Computed values

At the rev-vdW-DF2//r2SCAN+rVV10 level, the reaction O-H* + O-Zr(NEtMe)3* → (O)2Zr(NEtMe)2* + HNEtMe (later ligand exchange; following O-H* + Zr(NEtMe)4 → O-Zr(NEtMe)3* + HNEtMe; the grafted Zr is bonded to one O and one OH of the surface) on amorphous Ta2O5 with 4.7 OH per nm² (1.27 nm² cell) (remark: not checked against measurements; may be largely strain; one patch of a glass that a learned potential made) shows a reaction energy (to the separated products) of -0.05 eV, a reaction energy (to the adsorbed products, before desorption) of -1.03 eV and a desorption energy of the gaseous product of 0.98 eV.

At the HSE06 level, the complex formed by a titanium substitutional on hafnium and a strontium substitutional on hafnium (Ti(Hf)–Sr(Hf)) in monoclinic HfO2 (defect charge -1, electron spin 1/2, point symmetry ~C1) (remark: this charge is never the stable one) shows a net spin on all the Hf atoms of -0.02 electrons, a net spin on all the O atoms of 1.03 electrons, a net spin on all the Sr atoms of 0.01 electrons and a net spin on all the Ti atoms of -0.02 electrons.

At the HSE06 level, the complex formed by a magnesium substitutional on zinc and a lithium substitutional on zinc (Mg(Zn)–Li(Zn)) in GaInO4Zn in No. 10 (Ga and Zn ordered in rows, charge 0, spin 1/2, about C1 symmetry, nucleus: In with 6 O at 2.14 to 2.26 Å, 3.11 Å from the atom with the most spin) (remark: the isotropic part lacks core polarization) shows an isotropic ¹¹⁵In hyperfine coupling a of -15.4 MHz and an axial ¹¹⁵In hyperfine coupling b (A∥ = a + 2b) of -0.53 MHz.

At the r2SCAN+rVV10 level, (Na, F) co-substituted perovskite BaTiO3 (1 Na on Ba sites and 1 F on O sites per 8 formula units) (lowest-energy configuration found, zero stress, space group P1, pseudocubic axes with a ≤ b ≤ c) (remark: not checked against measurements; functionals give different space groups; includes local shifts around the defects) shows a mean polar displacement of Ti along a of 0.008 Å, a mean polar displacement of Ti along b of 0.116 Å and a mean polar displacement of Ti along c of 0.116 Å.

At the r2SCAN+rVV10 level, rock salt ZnO with Se on 2.08% of the anion sites (fully relaxed Zn48O47Se supercell) (remark: this method missed its lab check) shows an energy relative to the wurtzite phase of 184.5 meV per formula unit.

At the RPBE//rev-vdW-DF2 level, H2O on the Ru(0001) surface at a 2,3-dimethyl-1,3-butadiene precoverage of 1.3 molecules nm⁻² (1.59 nm² cell, dmbd: 2,3-dimethylbutadiene) (remark: the same calculation in rev-vdW-DF2 missed its lab check on clean surfaces; the clean surface's cell may differ in width) shows a change in adsorption energy from the clean surface (positive if weaker) of 0.03 eV.

At the HSE06 on r2SCAN geometries level, an H atom (neighbours Ga at 1.57 Å (which has 3 O), Ga at 1.99 Å (4 O); nearest O at 2.46 and 2.49 Å) at an O vacancy with one H 2.4 Å away (charge 0; as H on metal; the missing O was bonded to 1 In and 2 Ga; the metals nearest to the vacant site are In at 1.8 Å, In at 2.4 Å, Ga at 2.6 Å, Zn at 3.0 Å and Ga at 3.5 Å) in amorphous In-Ga-Zn-O (In:Ga:Zn = 2:1:1) (remark: a learned potential made the glass; this form is never the stable one in HSE06) shows a net s spin on the atom (in its PAW sphere) of 0.009 electrons.

At the DD-PBE0 on HSE06 geometries level, the complex formed by a lithium substitutional on zinc and a silver substitutional on zinc (Li(Zn)–Ag(Zn)) in OZn (charge 0, spin 1, about Cs symmetry, nucleus: Zn with 4 O at 1.92 to 2.01 Å, 3.34 Å from the atom with the most spin, mean of 2 alike) shows a net spin on the atom (in its Voronoi cell) of 0.004 electrons.

At the HSE06 ΔSCF on r2SCAN geometries level, Sn on Si's site next to interstitial K in alpha-quartz SiO2 in P3221 (charge +1, atom: O with 1 Si at 1.62 Å, 1 Sn at 1.94 Å and 1 K at 2.85 Å, 1.9 Å from the defect) (remark: such values missed their lab check) shows a core-level O 1s binding-energy shift (relative to the perfect crystal) of 0.34 eV.

According to HSE06 on r2SCAN geometries, an O atom (bonded to 2 Ga and 2 Zn at 1.81 to 2.48 Å) in amorphous Ga-Zn-O with Ga:Zn = 1:1 (pristine structure from quench run 7) (remark: such values missed their lab check; a learned potential made the glass) has a quadrupole coupling C_Q of ¹⁷O of 4.46 MHz.

According to r2SCAN+rVV10 on rev-vdW-DF2 geometries, an ordered monolayer of the carboxylic acid C9H18O2 (R-COOH → RCOO* + H*, R = octyl, H* on a surface anion) on bare MgO(100) (3.79 molecules per nm², 1 per cell) (remark: not checked against measurements) has a reaction energy per molecule (from the uncoated surface and the gas, negative if favourable) of -2.17 eV.

At the r2SCAN level, an O atom (bonded to 1 In and 2 Ga; 3.19 Å from the defect) at an O vacancy (charge +2; the missing O was bonded to 1 In and 2 Ga; nearest metals In at 2.2 Å, Ga at 2.4 Å, Ga at 2.8 Å, Ga at 2.9 Å and Zn at 3.0 Å) in amorphous In-Ga-Zn-O (In:Ga:Zn = 1:3:2) (remark: such values missed their lab check; a learned potential made the glass) shows a quadrupole coupling C_Q of ¹⁷O of 3.92 MHz and a field-gradient asymmetry η of 0.65.

According to r2SCAN, a Ga atom (bonded to 4 O; 3.88 Å from the defect) at interstitial H (charge +1; as a hydroxyl; nearest metals Zn at 2.3 Å, Zn at 2.4 Å, Ga at 2.5 Å, Zn at 2.8 Å and Zn at 3.0 Å) in amorphous Ga-Zn oxide (Ga:Zn = 1:2) (remark: not checked against measurements; a learned potential made the glass; without the cell's charged background, about 0.2 eV higher per unit of positive charge; with the core hole its sign may differ) has an initial-state Ga 1s binding-energy shift (relative to its element's mean in the defect-free film) of 0.19 eV and an initial-state Ga 1s binding-energy shift (relative to the same atom without the defect) of -0.02 eV.

At the r2SCAN+rVV10 level, a (001) rs-MgO/rs-BeO SL (3:1 cation-layer sequence, relaxed to zero stress, P21, a_pc ≤ b_pc) (remark: this method missed its lab check; functionals give different space groups) shows a soft-mode share of the ionic permittivity along a of 0.20 and a soft-mode share of the ionic permittivity along b of 0.43.

According to ωB97M-V//ωB97X-D3(BJ), the gas-phase dissociation SbMe2(NHtBu)⁻ → SbMe2 + NHtBu⁻ (remark: not checked against measurements; the ion is at best metastable) has a dissociation energy at 0 K of 1.11 eV.

According to r2SCAN+rVV10 with PBEsol's Born charges and ε∞, Ba4Zr3O10 in the Ruddlesden-Popper structure (film orientation: (001), biaxial strain: 0%, SG: I4/mmm, axes: ideal RP cell, a ≤ b, T: 0 K, single domain, constant strain) (remark: not checked against measurements) has a lowest principal static permittivity of 27.5, a middle principal static permittivity of 44.7 and a highest principal static permittivity of 44.7.

At the r2SCAN+rVV10 level, Si(100) slab with I surface coverage of 5.1 atoms per square nanometre, built from the bare p(2×2) surface with buckled dimers (1.18 nm² slab cell) shows a mean Bader charge before the modification (surface Si bonded to 1 I of the added atoms) of -0.01 e, a mean Bader charge after the modification (surface Si bonded to 1 I of the added atoms) of 0.47 e, a mean length of the intact back bonds to Si before the modification (surface Si bonded to 1 I of the added atoms) of 2.352 Å and a mean length of the intact back bonds to Si after the modification (surface Si bonded to 1 I of the added atoms) of 2.377 Å.

According to HSE06 on r2SCAN geometries, an In atom (bonded to 5 O; to 6 O without the defect; 2.46 Å from the defect) at an O vacancy (charge +2; the missing O was bonded to 2 In and 2 Zn; nearest metals Zn at 1.9 Å, In at 1.9 Å, Zn at 2.0 Å, In at 2.5 Å and Zn at 3.0 Å) in amorphous In-Zn-O with In:Zn = 1:2 (remark: such values missed their lab check, which had only other elements; a learned potential made the glass) has a quadrupole coupling C_Q of ¹¹⁵In of -207 MHz.

At the r2SCAN level, an H atom (neighbours In at 1.85 Å (which has 4 O), In at 2.27 Å (5 O), In at 2.28 Å (5 O); nearest O at 2.65 and 2.78 Å) at an O vacancy holding one H (charge +1; as H on metal; the missing O was bonded to 4 In; nearest metals In at 1.9 Å, In at 2.3 Å, In at 2.6 Å, In at 2.8 Å and In at 3.3 Å) in amorphous In-Ga-O with In:Ga = 3:1 (remark: such values missed their lab check, which had only other elements; a learned potential made the glass) shows a quadrupole coupling C_Q of ²H of 0.034 MHz and a field-gradient asymmetry η of 0.32.

According to RPBE ΔSCF on r2SCAN+rVV10 geometries, an F atom (bonded to Ta of the surface) of adsorbed atomic F on clean, distorted cubic TaN(100) surface (coverage = 0.65/nm2) (remark: its lab check passed, but had no case like this; the thin slab distorts; the surface is metastable, as it has a lower form; the slab is probably too thin, so it may be 0.4 eV off) has a core-level F 1s binding energy (from the Fermi level, calibrated to one measured line) of 684.30 eV.

According to HSE06 on r2SCAN+rVV10 geometries, Li/B co-doped zinc-blende ZnO (4.17% Li and 4.17% B, as fractions of cation sites) (zero external stress, random alloy modelled by one Zn44Li2B2O48 SQS) (remark: not checked against measurements) has a highest filled level relative to the wurtzite phase's (aligned at the anions) of 0.04 eV and a lowest empty level relative to the wurtzite phase's (aligned at the anions) of -0.11 eV.

According to DLPNO-CCSD(T)/CBS//B3LYP-D4 plus ωB97M-V/SMD solvation, the aqueous cleavage of the Si-O bond of Si(OSiH3)(OH)2-OH (a cluster model of SiO2) by water (3 further explicit waters, in pure water, associative path) (remark: this method missed its lab check) has a Gibbs energy of the reactant complex relative to the separated reactants (25 °C) of 13.7 kJ/mol, a Gibbs energy of the first transition state relative to the separated reactants (Si-O forms, 25 °C) of 60.6 kJ/mol, a Gibbs energy of the first intermediate relative to the separated reactants (adduct, 25 °C) of 60.1 kJ/mol, a Gibbs energy of the second intermediate relative to the separated reactants (adduct, 25 °C) of 94.4 kJ/mol, a Gibbs energy of the third intermediate relative to the separated reactants (adduct, 25 °C) of 54.9 kJ/mol and a Gibbs energy of the fourth transition state relative to the separated reactants (Si-O breaks, 25 °C) of 60.2 kJ/mol.

According to PBEsol on HSE06 geometries, an aluminum substitutional on yttrium (Al(Y)) in C-type O3Y2 (charge +2, spin 1, on the Y site with 6 O at a mean 2.28 Å, about C2 symmetry, nucleus: Y with 6 O at 2.21 to 2.37 Å, 2.32 Å from the atom with the most spin, mean of 2 alike) (remark: the isotropic part lacks core polarization) has an isotropic ⁸⁹Y hyperfine coupling a of 2.25 MHz and an axial ⁸⁹Y hyperfine coupling b (A∥ = a + 2b) of -0.07 MHz.

According to ωB97M-V//r2SCAN+rVV10, the reaction Zr* + 4 F* + 4 CH4(g) → Zr vacancy + Zr(CH3)4(g) + 4 HF(g) at a top Zr atom (originally bonded to 6 F; already out on the surface, 6.4 Å from its lattice site) on fluorinated monoclinic ZrO2(-111), with 18.0 F per nm² (in a rebuilt form of the surface, 1.33 nm² cell) (remark: r2SCAN+rVV10 missed its lab check on which materials etch; the surface has many rebuilt forms, and lower ones may exist; the surface is metastable, as it has a lower form) has an overall reaction energy per atom removed of 12.37 eV.